DFT results

Q: What does DFT (LDA) give for Pd5Cu (Cmmm, No. 65) (+1.5% biaxial strain in the (001) plane)?
A: The density of states within about 0.2 eV of the Fermi energy is 1.399 states/eV per atom.